| compound | case | method | remark | result |
|---|---|---|---|---|
| SiH2(OH)-Ge(SiH3)3 + H2O2 reaction in water (Si–Ge bond oxidation, cluster model of SiGe) | explicit solvation by 3 extra waters, 1 molar etchant, oxidation in more than one elementary step | PBE0-D3(BJ)/SMD//B3LYP-D4 | this method missed its lab check | Gibbs energy of the reactant complex relative to the separated reactants (25 °C) 17.5 kJ/mol; Gibbs energy of the first intermediate relative to the separated reactants (adduct, 25 °C) 72.3 kJ/mol; Gibbs energy of the second intermediate relative to the separated reactants (adduct, 25 °C) 39.5 kJ/mol; Gibbs energy of the third transition state relative to the separated reactants (Ge-O forms, Si-Ge breaks, O-O breaks and 2 H transfers, 25 °C) 77.9 kJ/mol; Gibbs energy of the product complex relative to the separated reactants (25 °C) -398.5 kJ/mol |
| the aqueous cleavage of the Si-Si bond of SiH(OH)2-SiH3 (a cluster model of silicon) by OH⁻ | 3 further explicit waters, etchant at 1 mol/L, associative path | LC-ωPBE-D3(BJ)/SMD//B3LYP-D4 | this method missed its lab check | Gibbs energy of the reactant complex relative to the separated reactants (25 °C) -3.7 kJ/mol; Gibbs energy of the first transition state relative to the separated reactants (Si-O forms and H transfer, 25 °C) 36.2 kJ/mol; Gibbs energy of the first intermediate relative to the separated reactants (adduct, 25 °C) 11.2 kJ/mol; Gibbs energy of the second transition state relative to the separated reactants (Si-Si breaks, 25 °C) 29.3 kJ/mol; Gibbs energy of the second intermediate relative to the separated reactants (with the bond broken and a new group on the center, 25 °C) -5.7 kJ/mol; Gibbs energy of the third transition state relative to the separated reactants (H transfer, 25 °C) -1.7 kJ/mol |
| H2F3⁻ attack on a Si(GeH3)(OH)2-GeH3 cluster representing SiGe with Si–Ge bond rupture in aqueous medium | associative pathway, 3 additional explicit waters, etchant concentration 1 mol/L | ωB97M-V/C-PCM//B3LYP-D4 | this method missed its lab check | Gibbs energy of the reactant complex relative to the separated reactants (25 °C) 16.5 kJ/mol; Gibbs energy of the first transition state relative to the separated reactants (Si-F forms and H transfer, 25 °C) 47.8 kJ/mol; Gibbs energy of the first intermediate relative to the separated reactants (adduct, 25 °C) 26.7 kJ/mol; Gibbs energy of the second transition state relative to the separated reactants (2 H transfers, 25 °C) 37.3 kJ/mol; Gibbs energy of the second intermediate relative to the separated reactants (adduct, 25 °C) 33.6 kJ/mol; Gibbs energy of the third transition state relative to the separated reactants (Si-Ge breaks, 25 °C) 34.1 kJ/mol |
| neutral hydrolysis of the SiF2-Si backbond in water on an edge of the H-capped Si10 cage model of Si(100) | neat H₂O, associative path, 3 added explicit H₂O | r²SCAN-D4/SMD//B3LYP-D4 | this method missed its lab check | Gibbs energy of the reactant complex relative to the separated reactants (25 °C) 27.0 kJ/mol; Gibbs energy of the first transition state relative to the separated reactants (Si-O forms and H transfer, 25 °C) 38.2 kJ/mol; Gibbs energy of the first intermediate relative to the separated reactants (adduct, 25 °C) 24.3 kJ/mol; Gibbs energy of the second transition state relative to the separated reactants (Si-Si breaks, 25 °C) 53.3 kJ/mol; Gibbs energy of the second intermediate relative to the separated reactants (with the bond broken and a new group on the center, 25 °C) 38.0 kJ/mol; Gibbs energy of the third transition state relative to the separated reactants (2 H transfers, 25 °C) 36.1 kJ/mol |
| OH⁻ attack on a Ga(OH)2(H2O)-PH2 cluster representing GaP with Ga–P bond rupture in aqueous medium | 1 further explicit water, etchant at 1 mol/L, hydrolysis | ωB97M-V/C-PCM//B3LYP-D4 | this method missed its lab check; includes the metal's uptake of water; the metal may hold too few waters; with so few waters the separated reactants lie too high, so the etchant seems too reactive | Gibbs energy of the reactant complex relative to the separated reactants (25 °C) -102.5 kJ/mol; Gibbs energy of the first transition state relative to the separated reactants (Ga-O forms and Ga-P breaks, 25 °C) -2.6 kJ/mol; Gibbs energy of the intermediate relative to the separated reactants (with the bond broken and no new group other than water on the metal, 25 °C) -25.6 kJ/mol; Gibbs energy of the product complex relative to the separated reactants (25 °C) -108.0 kJ/mol |
| the aqueous cleavage of the Si-N bond of Si(OH)3-NHBH2 (a cluster model of SiBN) by HF with H3O⁺ | 3 further explicit waters, etchant at 1 mol/L, its parts already together, associative path | PBE0-D3(BJ)/SMD//B3LYP-D4 | this method missed its lab check | Gibbs energy of the reactant complex relative to the separated reactants (25 °C) 22.0 kJ/mol; Gibbs energy of the first transition state relative to the separated reactants (Si-F forms and 3 H transfers, 25 °C) 64.4 kJ/mol; Gibbs energy of the first intermediate relative to the separated reactants (adduct, 25 °C) 22.0 kJ/mol; Gibbs energy of the second transition state relative to the separated reactants (2 H transfers, 25 °C) 62.6 kJ/mol; Gibbs energy of the second intermediate relative to the separated reactants (adduct, 25 °C) 58.9 kJ/mol; Gibbs energy of the third intermediate relative to the separated reactants (adduct, 25 °C) 26.0 kJ/mol |
| aqueous cleavage of the Si-N bond of SiF3-N(SiH3)2 (a cluster model of silicon nitride) by NH2OH (by its O) | associative pathway, 3 additional explicit waters, etchant concentration 1 mol/L | ωB97M-V/SMD//B3LYP-D4 | this method missed its lab check | Gibbs energy of the reactant complex relative to the separated reactants (25 °C) 26.7 kJ/mol; Gibbs energy of the first transition state relative to the separated reactants (Si-O forms and H transfer, 25 °C) 37.8 kJ/mol; Gibbs energy of the first intermediate relative to the separated reactants (adduct, 25 °C) -25.2 kJ/mol; Gibbs energy of the second transition state relative to the separated reactants (2 H transfers, 25 °C) 31.7 kJ/mol; Gibbs energy of the second intermediate relative to the separated reactants (adduct, 25 °C) 10.6 kJ/mol; Gibbs energy of the third transition state relative to the separated reactants (Si-O forms, 25 °C) 28.3 kJ/mol |
| the aqueous cleavage of the Si-O bond of Si-OH at a corner of the cage Si4O6, whose other corners bear H (a cluster model of SiO2) by F⁻ | 3 further explicit waters, etchant at 1 mol/L, associative path | ωB97M-V/C-PCM//B3LYP-D4 | this method missed its lab check | Gibbs energy of the reactant complex relative to the separated reactants (25 °C) 8.8 kJ/mol; Gibbs energy of the first transition state relative to the separated reactants (Si-F forms, 25 °C) 31.0 kJ/mol; Gibbs energy of the first intermediate relative to the separated reactants (adduct, 25 °C) -4.1 kJ/mol; Gibbs energy of the second transition state relative to the separated reactants (Si-O forms, 25 °C) 14.9 kJ/mol; Gibbs energy of the second intermediate relative to the separated reactants (adduct, 25 °C) 9.6 kJ/mol; Gibbs energy of the third transition state relative to the separated reactants (3 H transfers, 25 °C) 50.6 kJ/mol |
| the aqueous cleavage of the Si-O bond of Si(OPO(OH)2)(OSiH3)2-OSiH3 (a cluster model of SiO2) by HF | 3 further explicit waters, etchant at 1 mol/L, associative path | ωB97M-V/C-PCM//B3LYP-D4 | this method missed its lab check | Gibbs energy of the reactant complex relative to the separated reactants (25 °C) -5.8 kJ/mol; Gibbs energy of the first transition state relative to the separated reactants (Si-F forms and H transfer, 25 °C) 36.7 kJ/mol; Gibbs energy of the first intermediate relative to the separated reactants (adduct, 25 °C) 12.8 kJ/mol; Gibbs energy of the second transition state relative to the separated reactants (H transfer, 25 °C) 26.1 kJ/mol; Gibbs energy of the second intermediate relative to the separated reactants (adduct, 25 °C) 22.1 kJ/mol; Gibbs energy of the third transition state relative to the separated reactants (Si-O breaks, 25 °C) 24.2 kJ/mol |
| SiH2(OH)-GeH3 + H2O2 reaction in water (Si–Ge bond oxidation, cluster model of SiGe) | explicit solvation by 3 extra waters, 1 molar etchant, oxidation in more than one elementary step | r²SCAN-D4/SMD//B3LYP-D4 | this method missed its lab check | Gibbs energy of the reactant complex relative to the separated reactants (25 °C) 18.7 kJ/mol; Gibbs energy of the first intermediate relative to the separated reactants (adduct, 25 °C) 65.3 kJ/mol; Gibbs energy of the second intermediate relative to the separated reactants (adduct, 25 °C) 36.0 kJ/mol; Gibbs energy of the third transition state relative to the separated reactants (Ge-O forms, Si-Ge breaks, O-O breaks and H transfer, 25 °C) 41.8 kJ/mol; Gibbs energy of the product complex relative to the separated reactants (25 °C) -439.9 kJ/mol |
| cleavage of the Si–Si bond in the Si cluster model Si(SiH3)2F-SiH3 by aqueous OH⁻ | associative pathway, 3 additional explicit waters, etchant concentration 1 mol/L | DLPNO-CCSD(T)/CBS//B3LYP-D4 plus ωB97M-V/SMD solvation | this method missed its lab check | Gibbs energy of the reactant complex relative to the separated reactants (25 °C) 24.9 kJ/mol; Gibbs energy of the first intermediate relative to the separated reactants (adduct, 25 °C) -4.5 kJ/mol; Gibbs energy of the second intermediate relative to the separated reactants (with the bond broken and a new group on the center, 25 °C) 11.4 kJ/mol; Gibbs energy of the third transition state relative to the separated reactants (H transfer, 25 °C) 17.3 kJ/mol; Gibbs energy of the product complex relative to the separated reactants (25 °C) -102.6 kJ/mol |
| Ge–Ge bond cleavage by water in the Ge cluster model GeH(GeH3)F-GeH3 in the aqueous phase | neat H₂O, associative path, 3 added explicit H₂O | ωB97M-V/SMD//B3LYP-D4 | this method missed its lab check | Gibbs energy of the reactant complex relative to the separated reactants (25 °C) 21.4 kJ/mol; Gibbs energy of the first intermediate relative to the separated reactants (adduct, 25 °C) 15.9 kJ/mol; Gibbs energy of the second transition state relative to the separated reactants (Ge-Ge breaks and H transfer, 25 °C) 142.4 kJ/mol; Gibbs energy of the second intermediate relative to the separated reactants (with the bond broken and a new group on the center, 25 °C) 137.7 kJ/mol; Gibbs energy of the product complex relative to the separated reactants (25 °C) 12.7 kJ/mol |
| HCl-mediated Hf–O bond scission in the HfO2 model cluster Hf(OH)3-OHf(OH)3 in water | reactants plus 3 explicit H2O, preformed etchant complex conc. 1 M, incoming group attaches to the metal first | ωB97M-V/C-PCM//B3LYP-D4 | this method missed its lab check; includes the metal's uptake of water; the metal may hold too few waters; forms with a further bridge, which can be much lower, were left out | Gibbs energy of the reactant complex relative to the separated reactants (25 °C) -150.7 kJ/mol; Gibbs energy of the first transition state relative to the separated reactants (Hf-Cl forms, 25 °C) -147.8 kJ/mol; Gibbs energy of the intermediate relative to the separated reactants (with the bond whole and a new group other than water on the metal, 25 °C) -198.3 kJ/mol; Gibbs energy of the second transition state relative to the separated reactants (Hf-O breaks, 25 °C) -136.5 kJ/mol; Gibbs energy of the product complex relative to the separated reactants (25 °C) -145.7 kJ/mol |
| HF-mediated Si–N bond cleavage in the Si(NH2)F2-NH2 cluster model of SiN_x in water | associative pathway, 3 additional explicit waters, etchant concentration 1 mol/L | ωB97M-V/C-PCM//B3LYP-D4 | this method missed its lab check | Gibbs energy of the reactant complex relative to the separated reactants (25 °C) 29.8 kJ/mol; Gibbs energy of the first transition state relative to the separated reactants (Si-O forms and H transfer, 25 °C) 38.3 kJ/mol; Gibbs energy of the first intermediate relative to the separated reactants (adduct, 25 °C) 16.4 kJ/mol; Gibbs energy of the second transition state relative to the separated reactants (2 H transfers, 25 °C) 33.0 kJ/mol; Gibbs energy of the second intermediate relative to the separated reactants (adduct, 25 °C) -23.8 kJ/mol; Gibbs energy of the third transition state relative to the separated reactants (2 H transfers, 25 °C) -0.8 kJ/mol |
| the aqueous cleavage of the Si-N bond of SiCl(OH)2-NHSiH3 (a cluster model of nitride with leftover Cl) by F⁻ | 3 further explicit waters, etchant at 1 mol/L, associative path | PBE0-D3(BJ)/SMD//B3LYP-D4 | this method missed its lab check | Gibbs energy of the reactant complex relative to the separated reactants (25 °C) 6.4 kJ/mol; Gibbs energy of the first transition state relative to the separated reactants (Si-F forms, 25 °C) 30.1 kJ/mol; Gibbs energy of the intermediate relative to the separated reactants (adduct, 25 °C) -7.5 kJ/mol; Gibbs energy of the second transition state relative to the separated reactants (Si-N breaks and 2 H transfers, 25 °C) 70.8 kJ/mol; Gibbs energy of the product complex relative to the separated reactants (25 °C) -22.3 kJ/mol |
| aqueous cleavage of the Zn-O bond of Zn(OH)(H2O)2-OIn(OH)2(H2O) (a cluster model of an oxide of In, Ga, Zn or Sn, such as IGZO or ITO) by HF with H3O⁺ | reactants plus 3 explicit H2O, preformed etchant complex conc. 1 M, incoming group attaches to the metal first | ωB97M-V/C-PCM//B3LYP-D4 | this method missed its lab check; includes the metal's uptake of water; the metal may hold too few waters; forms with a further bridge, which can be much lower, were left out | Gibbs energy of the reactant complex relative to the separated reactants (25 °C) -93.1 kJ/mol; Gibbs energy of the first transition state relative to the separated reactants (Zn-F forms, 25 °C) -88.0 kJ/mol; Gibbs energy of the intermediate relative to the separated reactants (with the bond whole and a new group other than water on the metal, 25 °C) -125.4 kJ/mol; Gibbs energy of the second transition state relative to the separated reactants (Zn-O breaks, 25 °C) -74.2 kJ/mol; Gibbs energy of the product complex relative to the separated reactants (25 °C) -77.7 kJ/mol |
| HF2⁻ attack on a Si(OSiH3)F2-OSiH3 cluster representing SiO2 with Si–O bond rupture in aqueous medium | associative pathway, 3 additional explicit waters, etchant concentration 1 mol/L | LC-ωPBE-D3(BJ)/SMD//B3LYP-D4 | this method missed its lab check | Gibbs energy of the reactant complex relative to the separated reactants (25 °C) 30.5 kJ/mol; Gibbs energy of the first intermediate relative to the separated reactants (adduct, 25 °C) 9.1 kJ/mol; Gibbs energy of the second transition state relative to the separated reactants (Si-F forms and 3 H transfers, 25 °C) 33.8 kJ/mol; Gibbs energy of the second intermediate relative to the separated reactants (adduct, 25 °C) 4.2 kJ/mol; Gibbs energy of the third intermediate relative to the separated reactants (adduct, 25 °C) 5.1 kJ/mol; Gibbs energy of the third transition state relative to the separated reactants (Si-O breaks, 25 °C) 18.6 kJ/mol |
| HF-mediated Si–N bond cleavage in the Si(OH)3-NHSiF3 cluster model of SiN_x in water | associative pathway, 3 additional explicit waters, etchant concentration 1 mol/L | ωB97M-V/SMD//B3LYP-D4 | this method missed its lab check | Gibbs energy of the reactant complex relative to the separated reactants (25 °C) 19.2 kJ/mol; Gibbs energy of the first transition state relative to the separated reactants (Si-F forms and 2 H transfers, 25 °C) 56.6 kJ/mol; Gibbs energy of the first intermediate relative to the separated reactants (adduct, 25 °C) 20.1 kJ/mol; Gibbs energy of the second transition state relative to the separated reactants (H transfer, 25 °C) 43.5 kJ/mol; Gibbs energy of the second intermediate relative to the separated reactants (adduct, 25 °C) 8.6 kJ/mol; Gibbs energy of the product complex relative to the separated reactants (25 °C) -31.0 kJ/mol |
| the aqueous cleavage of the Si-N bond of Si(OH)3-NHBH2 (a cluster model of SiBN) by F⁻ | 3 further explicit waters, etchant at 1 mol/L, associative path | ωB97M-V/C-PCM//B3LYP-D4 | this method missed its lab check | Gibbs energy of the reactant complex relative to the separated reactants (25 °C) 1.7 kJ/mol; Gibbs energy of the first transition state relative to the separated reactants (Si-F forms, 25 °C) 37.3 kJ/mol; Gibbs energy of the intermediate relative to the separated reactants (adduct, 25 °C) 22.3 kJ/mol; Gibbs energy of the second transition state relative to the separated reactants (Si-N breaks and H transfer, 25 °C) 84.2 kJ/mol; Gibbs energy of the product complex relative to the separated reactants (25 °C) -20.0 kJ/mol |
| aqueous cleavage of the Si-C bond of Si(OH)3-CH2SiH3 (a cluster model of SiC or SiCO) by water (helped by ethylenediamine) | associative pathway, 3 additional explicit waters, etchant concentration 1 mol/L | r²SCAN-D4/SMD//B3LYP-D4 | this method missed its lab check | Gibbs energy of the reactant complex relative to the separated reactants (25 °C) -3.4 kJ/mol; Gibbs energy of the first transition state relative to the separated reactants (Si-O forms and H transfer, 25 °C) 52.8 kJ/mol; Gibbs energy of the intermediate relative to the separated reactants (adduct, 25 °C) 44.6 kJ/mol; Gibbs energy of the second transition state relative to the separated reactants (Si-C breaks and H transfer, 25 °C) 107.3 kJ/mol; Gibbs energy of the product complex relative to the separated reactants (25 °C) -86.0 kJ/mol |
| OH⁻ attack on a Si(OH)3-N(CH3)2 cluster representing SiCN with Si–N bond rupture in aqueous medium | associative pathway, 3 additional explicit waters, etchant concentration 1 mol/L | PBE0-D3(BJ)/SMD//B3LYP-D4 | this method missed its lab check | Gibbs energy of the reactant complex relative to the separated reactants (25 °C) -8.5 kJ/mol; Gibbs energy of the first transition state relative to the separated reactants (Si-O forms and 2 H transfers, 25 °C) 45.8 kJ/mol; Gibbs energy of the intermediate relative to the separated reactants (adduct, 25 °C) -11.5 kJ/mol; Gibbs energy of the second transition state relative to the separated reactants (Si-N breaks, 25 °C) -9.0 kJ/mol; Gibbs energy of the product complex relative to the separated reactants (25 °C) -59.8 kJ/mol |
| breaking of the Si-N bond by F⁻(aq) in silicon nitride modeled as the cluster Si(OH)3-NH2 | associative pathway, 2 additional explicit waters, etchant concentration 1 mol/L | ωB97M-V/SMD//B3LYP-D4 | this method missed its lab check | Gibbs energy of the reactant complex relative to the separated reactants (25 °C) 4.0 kJ/mol; Gibbs energy of the first transition state relative to the separated reactants (Si-F forms, 25 °C) 33.9 kJ/mol; Gibbs energy of the first intermediate relative to the separated reactants (adduct, 25 °C) 17.0 kJ/mol; Gibbs energy of the second transition state relative to the separated reactants (H transfer, 25 °C) 33.7 kJ/mol; Gibbs energy of the second intermediate relative to the separated reactants (adduct, 25 °C) 21.1 kJ/mol; Gibbs energy of the third intermediate relative to the separated reactants (adduct, 25 °C) 6.2 kJ/mol |
| the aqueous cleavage of the Hf-O bond of Hf(OH)3-OY(OH)2(H2O) (a cluster model of doped or mixed HfO2) by F⁻ | 3 further explicit waters, etchant at 1 mol/L, a path on which the metal first binds the new group | LC-ωPBE-D3(BJ)/SMD//B3LYP-D4 | this method missed its lab check; includes the metal's uptake of water; the metal may hold too few waters; forms with a further bridge, which can be much lower, were left out | Gibbs energy of the reactant complex relative to the separated reactants (25 °C) -54.3 kJ/mol; Gibbs energy of the first transition state relative to the separated reactants (Hf-F forms, 25 °C) -26.7 kJ/mol; Gibbs energy of the intermediate relative to the separated reactants (with the bond whole and a new group other than water on the metal, 25 °C) -99.2 kJ/mol; Gibbs energy of the second transition state relative to the separated reactants (Hf-O breaks, 25 °C) -40.8 kJ/mol; Gibbs energy of the product complex relative to the separated reactants (25 °C) -53.3 kJ/mol |
| Ge–F bond cleavage in Ge(OH)3-F by OH⁻ in aqueous solution | associative pathway, 3 additional explicit waters, etchant concentration 1 mol/L | ωB97M-V/SMD//B3LYP-D4 | this method missed its lab check | Gibbs energy of the reactant complex relative to the separated reactants (25 °C) -18.2 kJ/mol; Gibbs energy of the first transition state relative to the separated reactants (Ge-O forms and 2 H transfers, 25 °C) 7.4 kJ/mol; Gibbs energy of the intermediate relative to the separated reactants (adduct, 25 °C) -53.7 kJ/mol; Gibbs energy of the second transition state relative to the separated reactants (Ge-F breaks, 25 °C) -34.1 kJ/mol; Gibbs energy of the product complex relative to the separated reactants (25 °C) -47.2 kJ/mol |